{"formula": "Si substituting for Hf at the (100) twin boundary in monoclinic HfO2", "case": "Hf-site substitution at 1.9 Å from the boundary plane, charge 0, 1.10 nm² per solute atom", "xc": "r2SCAN meta-GGA", "remark": "not checked against measurements; the solute relaxes over 1 Å off that site", "ΔE_seg from a substitutional site in bulk HfO2 (negative = attractive) [eV]": 0.61}